We ran DFT-PBE on Ni2RhAl3 [P4/mmm] and found that its DOS near EF (about ±0.2 eV) is 0.389 states/eV per atom, its Hill shear modulus is 80.30 GPa, its E_VRH is 208.2 GPa, its elastic modulus C11 is 246.9 GPa, its elastic modulus C12 is 125.1 GPa and its elastic modulus C13 is 141.5 GPa.
We ran DFT-r2SCAN on TaCu [P4/nmm] and found that its DOS near EF (about ±0.2 eV) is 0.879 states/eV per atom, its mean carrier speed at the Fermi energy is 3.314 10⁵ m/s and its energy relative to the CuPt-type phase is -154.9 meV atom⁻¹.